RPBE on r2SCAN geometries gives V on Ni's site in NiSi [Pnma] (rich limits set by the pure elements or spontaneous vacancies, ignoring other compounds) (remark: not checked against measurements) a solution energy of V under Ni-rich conditions, relative to bulk V of 1.09 eV and a solution energy of V under Si-rich conditions, relative to bulk V of 0.16 eV.
RPBE on rescaled rev-vdW-DF2 geometries gives H in place of one Ni atom 1.4 Å below the Al-terminated NiAl(100) surface (H sits at the side of the vacancy, whose formation is included) (remark: the same calculation in rev-vdW-DF2 missed its lab check on pure metals; metastable, as the impurity lies lower away from the site; reference state: run without spin, though it may be magnetic) a ΔE_seg (this site minus the equivalent site at 4.3 Å depth) of -0.26 eV.
DFT-HSE06 predicts that Rh on Si's site in 4H-SiC [P63mc] (4H polytype, charge -1, spin 1, on the hexagonal site of Si, about Cs symmetry, nucleus: C with 4 Si at 1.88 to 1.90 Å, 4.76 Å from the atom with the most spin) (remark: the ground state is unsure) has a ¹³C Fermi contact term a of 8.87 MHz, a dipolar ¹³C hyperfine coupling constant T (A∥ = a_iso + 2T) of 0.98 MHz, an integrated spin magnetization in the atom's Voronoi volume of 0.020 electrons, a l = 0 projected spin population in the atom's PAW sphere of 0.003 electrons and an integrated p spin density inside the atomic PAW sphere of 0.010 electrons.
r2SCAN+rVV10 predicts that the etch step HF(g) → F (on 1 Ge) + H (on 1 O) (HF splitting its H-F bond, starting over Ge and O) on clean rutile GeO2(110) surface (1.07 nm² cell) (remark: not checked against measurements; no saddle was found; sensitive to the slab's thickness) has a barrier height above the first point on the reaction path of 0.00 eV.
rev-vdW-DF2 gives an Co cluster (n = 4) deposited on α-cristobalite SiO2(101) with 4.9 Q³ (single) silanols per nm² (lowest form found, unreacted with the surface) (remark: the same calculation in r2SCAN+rVV10 missed its lab check; may include a change of the surface itself; rests on an intact structure that is metastable against reacting with the surface) a ΔE for detaching one adatom to infinite separation on the surface of 2.83 eV.
LAK on r2SCAN geometries gives a Ga atom (bonded to 4 O; 2.33 Å from the defect) at interstitial H (charge +1; as a hydroxyl; nearest metals Ga at 2.3 Å, Ga at 2.7 Å, In at 2.7 Å, Ga at 2.8 Å and Ga at 2.9 Å) in amorphous In-Ga oxide (In:Ga = 1:2) (remark: such values missed their lab check; a learned potential made the glass; includes a lasting rearrangement of the glass) a ⁷¹Ga quadrupole coupling constant (C_Q) of 17.8 MHz.
rev-vdW-DF2 gives an ordered monolayer of the carboxylic acid C12H24O2 (R-COOH → RCOO* + ½ H2, R = undecyl) on clean Rh(111) single-crystal surface (5.36 molecules per nm², 1 per cell) (remark: this kind of calculation missed its lab check; such changes were mostly too negative) a WF shift vs. uncoated substrate of -1.76 eV.
DFT-PBEsol gives diffusion of the O interstitial or interstitialcy along the Σ11 (113)[1-10] symmetric tilt grain boundary in rock-salt TiN (remark: not checked against measurements) a defect formation energy at the boundary minus that of the same defect in bulk TiN of -6.11 eV.
DFT-HSE06 predicts that niobium incorporated on the zirconium sublattice adjacent to an oxygen interstitial in m-O2Zr (charge 0, spin 1/2, about C1 symmetry, nucleus: Zr with 7 O at 2.06 to 2.30 Å, 3.13 Å from the atom with the most spin) (remark: this charge is never the stable one; the isotropic part lacks core polarization) has a ⁹¹Zr dipolar hyperfine term T (A∥ = a_iso + 2T) of 0.23 MHz.
r2SCAN+rVV10 gives the removal of one surface atom as MgCl2(g) on surface formed by adsorbing 8.7 HCl per nm² on hydroxylated MgO(111) with 13.1 bridging OH groups per nm² (0.92 nm² cell) (remark: not checked against measurements; a rebuilt layer, which a real surface needn't reach; an upper bound) an energy cost of removal at the easiest site found, with any ligands abstracted from the surface of 2.71 eV.
rev-vdW-DF2 gives the band of the rock of CH2 bonded to two C (mixed with the rock of CH3 bonded to C; one mode per cell) at the reacting site after the step Si-H* + Ru(EtCp)(dmpd) → Si-Ru(EtCp)* + Hdmpd (dmpd = 2,4-dimethylpentadienyl) on Si(100)-(2×1)-H phase with all dimers doubly occupied as H–Si–Si–H (1.2 nm² cell) (remark: the product may have lower forms) an ω_harm of 763 cm-1.
optB88-vdW//rev-vdW-DF2 predicts that CHCCHCHC adsorbed on the (10-11) facet of Ni2Al3 with Al as the terminating layer (remark: the same calculation in rev-vdW-DF2 missed its lab check) has an E_f (vs. CH4(g), H2(g)) of 5.09 eV.
DFT-r2SCAN gives carbon incorporated on the oxygen sublattice in ordered Hf0.5Zr0.5O2 [Pc] (on the O site with 1 Hf + 2 Zr neighbours at a mean 2.11 Å, net spin 0 μB at charge 0 and 1 μB at charge -1, in a metastable form at charge -1) (remark: one charge is never the lowest (negative U); a lower electronic state was found; the host also self-traps holes; such energies were too low in their lab check) a photon energy of vertical emission on hole capture at charge -1, if radiative of 0.93 eV.
RPBE predicts that PH3 adsorbate on the clean (111) surface of silver (coverage 0.87 per nm², intact) has a d_min(P_ads-Ag_surf) of 2.63 angstrom.
harmonic transition-state theory on rev-vdW-DF2 predicts that the dissociation of adsorbed CHCHCHCHC into adsorbed CHCHCH and CHC on the Si-terminated Mo5Si3(110) surface (remark: this method missed its lab check on barriers) has a lg(k_fwd/s⁻¹) at 200 °C of 0.5, a lg(k_fwd/s⁻¹) at 300 °C of 2.8, a lg(k_fwd/s⁻¹) at 400 °C of 4.5 and a log10(k_rev/s⁻¹) at 300 °C, per site at unit coverages of 3.9.
HISS + one-dimensional multiphonon theory with HSE06 coupling predicts that nitrogen incorporated on the oxygen sublattice in anatase (O2Ti) (net spin 1 μB at charge +6 and 0 μB at charge +5, in a metastable form at charge +5) (remark: it has rearranged away from the named sites; one charge is never the lowest (negative U); an unsure charge correction; the host also self-traps holes; such values missed their lab check badly, and real capture can be far faster) has a direct non-radiative multiphonon capture cross-section for holes at 300 K, defect initially in charge state +5 of 7.1e-19 cm².
r2SCAN on HSE06 geometries gives yttrium incorporated on the lanthanum sublattice adjacent to zirconium incorporated on the lanthanum sublattice in A-La2O3 (charge 0, spin 1/2, about Cs symmetry, nucleus: La with 7 O at 2.37 to 2.97 Å, 3.62 Å from the atom with the most spin, mean of 2 alike) (remark: this charge is never the stable one; the isotropic part lacks core polarization) a ¹³⁹La Fermi contact hyperfine coupling of -9.87 MHz and an anisotropic ¹³⁹La hyperfine coupling constant b (A∥ = a + 2b) of 3.65 MHz.
rev-vdW-DF2 on r2SCAN+rVV10 geometries predicts that one Ar atom in amorphous Zr2Al2O7 (at one cell's bottleneck, in a ring of 6 Zr and 6 O atoms, centred 1.05 Å from the nearest atom of the undisturbed glass, closest contact Ar to O 2.49 Å) (remark: not checked against measurements; a learned potential made the glass; bonds of the glass change; one of the path's saddles is unconfirmed, so the barrier may be too low; a lower path may be missing) has a permeation energy barrier ΔE_perm (top of the easiest pathway through the glass, with the free gas as zero) of 7.17 eV and an ETS − E_min for diffusion (TS: highest point of the easiest path through the glass, min: lowest-energy site) of 4.68 eV.
HSE06 on r2SCAN geometries gives a recoiling O atom in HfO2 (monoclinic baddeleyite structure, axes a < b < c, β = 99°, bonded to 4 Hf, 192-atom cell at 0 K, kicked about 3° off [100], 61° from pointing at a bonded neighbour, on a line that passes 1.1 Å from the O atom 2.8 Å ahead, one trajectory after a recoil of 42.8 eV) (remark: not checked against measurements) an excess potential energy ΔE_pot over the pristine lattice at the trajectory's highest-energy snapshot of 30.48 eV.
DFT-r2SCAN predicts that boron incorporated on the gallium sublattice adjacent to an interstitial beryllium atom in wurtzite GaN (charge 0, atom: N with 1 B at 1.44 Å, 1 Be at 1.64 Å and 2 Ga at 1.97 Å, 1.4 Å from the defect) has a N Bader charge q (ground state) of -2.08 e and a defect-induced change in the Bader charge on nitrogen of -0.47 e.
r2SCAN-D4//ωB97X-D3(BJ) predicts that the gas-phase dissociative ionization e⁻ + TiCl3(dmp) → TiCl3⁺ + dmp + 2 e⁻ (dmp: 3-dimethylaminopropyl) (remark: not checked against measurements) has a 0 K thermochemical threshold energy of 11.44 eV.
PBE0-D3(BJ)/SMD//B3LYP-D4 gives the aqueous cleavage of the Ti-O bond of Ti(OSiH3)2(OH)-OSiH3 (a cluster model of a silicate of Ti) by H2O2 (keeping its O-O bond) (3 further explicit waters, etchant at 1 mol/L, a path on which the metal first binds the new group) (remark: this method missed its lab check; includes the metal's uptake of water; the metal may hold too few waters; forms with a further bridge, which can be much lower, were left out) a Gibbs free energy of the third intermediate (bond intact, new non-water ligand on the metal) relative to the separated reactants at 25 °C of 3.6 kJ mol⁻¹, a Gibbs energy of the fourth intermediate relative to the separated reactants, with the bond whole and a new group other than water on the metal, 25 °C of 6.9 kJ mol⁻¹, a Gibbs energy of the fifth intermediate relative to the separated reactants (with the bond whole and a new group other than water on the metal, 25 °C) of 1.6 kJ/mol, a Gibbs free energy at 25 °C of the fifth transition structure (breaking Ti–O bond) referenced to the infinitely separated reactants of 20.8 kJ mol⁻¹ and a product-complex free energy at 25 °C, referenced to the free reactants of 16.1 kJ mol⁻¹.
r2SCAN+rVV10 gives layered hexagonal AlN co-doped with 16.7 cat% Zn and 16.7 cat% Hf, held flat (clamped to the wurtzite phase's (0001) plane at -2% biaxial strain, one quasi-random Al32Zn8Hf8N48 cell) (remark: not checked against measurements) a cell length a of 3.149 angstrom and a unit-cell dimension along the c axis of 4.769 angstrom.
RPBE//rev-vdW-DF2 gives the reaction CH2* → CH* + H* on Si-terminated IrSi(011) (axes b < a < c) precovered with 7.6 Si per nm² (1.57 nm² cell) an activation barrier relative to the adsorbed reactant of 1.44 eV, an Ea,rev (from separately adsorbed products) of 1.80 eV and a difference in gas-referenced transition-state energy between the covered and clean surfaces (covered − clean) of -0.84 eV.
DFT-r2SCAN predicts that substitutional W on the Ni sublattice at the NiAl(110)/bcc Ta(110) coincidence interface (one solute atom per 0.70 nm², matched at 2:3 surface cells, rotated by 0°, Ta strained by 0.1% and 0.1%) (remark: this method missed its lab check; an idealized interface, with no sites tried inside the Ta; the conductor would break within itself first) has a free-surface minus interface segregation energy per solute atom (Rice-Wang, negative = embrittling), with the solute on the Ta fracture surface of 1.26 eV and a change in work of separation per unit area (solute on the Ta fracture surface) of 0.29 J/m2.
TASK on r2SCAN+rVV10 geometries gives a short-circuited Ir(111)/Hf0.5Zr0.5O2(111)/Ir(111) capacitor with the film in the ferroelectric Pca2_1 phase (6 cation planes thick, ordered alloy, fcc Ir strained to fit the film, abrupt single-domain model, polarization counted from cubic fluorite, with 1/2 F added for each outermost cation at its top interface) (remark: not checked against measurements; such voltages were far off in lab checks, mostly with the wrong sign) a built-in bias Vbi (TE minus BE electron barrier, D = 0) of 0.16 V.
DFT-r2SCAN gives interstitial O in amorphous In-Zn oxide (In:Zn = 1:3) (at a site where it rests at charge 0 as a peroxide ion, with O bonded to Zn at 1.94 Å, Zn at 2.09 Å, In at 2.42 Å, and O bonded to Zn at 2.01 Å, In at 2.16 Å, Zn at 2.50 Å) (remark: a learned potential made the glass; not checked against measurements, and a related check on crystals missed; a single hole may be bound too weakly; one site in one model) a (2−/−) double acceptor level below the conduction band of 0.35 eV and a (2−/−) double acceptor level above the valence band of 0.52 eV.
LAK on r2SCAN geometries predicts that an O atom (bonded to 2 In and 2 Zn; 3.50 Å from the defect) at an O vacancy holding two H (charge +2; as one H on metal and a hydroxyl; the missing O was bonded to 1 In and 2 Zn; nearest metals Zn at 1.7 Å, In at 2.1 Å, Zn at 2.5 Å, In at 3.4 Å and In at 3.5 Å) in amorphous indium zinc oxide with an atomic In:Zn ratio of 2:1 (remark: such values missed their lab check; a learned potential made the glass) has a ¹⁷O NMR quadrupolar coupling parameter C_Q of -2.97 MHz.
DFT-HSE06 predicts that interstitial O near the interface in model 2 of a-SiO2 on a-InGaZnO4 (4.0 Å into the amorphous InGaZnO4 from interface 2, bonded to 2 In + 1 Zn at charge +1, bonded to 2 In + 1 Zn at charge -2) (remark: one site in one model; a metastable level; the defect moves or rebonds away from this site; not converged with the cell's size; its depth differs with its charge; this method missed its lab check; includes rebonding) has an ε_vert(-1→-2) − E_VBM(a-InGaZnO4) of 3.47 eV, an energy gained by relaxing the defect in charge state -2 from the geometry of charge state -1 of 2.00 eV and a mass-weighted distortion ΔQ (-1/-2) of 14.4 amu^½ Å.
DFT-PBEsol predicts that atomic site-swapping disorder in Al2Ti [Cmmm] (long-range order parameter 0.74, where 1 is ordered and 0 random, begun with parallel moments) (remark: relaxed without spin) has a density of states at the Fermi level of 0.61 states/(eV atom) and a per-atom energy increase over the pristine crystal of 0.104 eV/atom.
PBEsol on rescaled r2SCAN geometries (VASP) predicts that tantalum on an aluminum site at a coherent twin boundary (CTB) on (111) in Al3Sc [Pm-3m] (a mirror twin, relative to its site in the bulk) (remark: not checked against measurements) has an E_site at d = 0.0 Å from the fault center (neighbors: 8 Al, 4 Sc) of -0.024 eV and an E_site at d = 2.3 Å from the fault center (neighbors: 8 Al, 4 Sc) of -0.072 eV.
optB88-vdW on rev-vdW-DF2 geometries gives an ordered monolayer of the amine C12H27N (R-NH2 → RNH2*, R = dodecyl) on clean Pt(111) single-crystal surface (remark: this kind of calculation missed its lab check) a molecular areal density of lowest energy per molecule (candidates 3.75, 4.28 and 5) of 3.75 molecules/nm².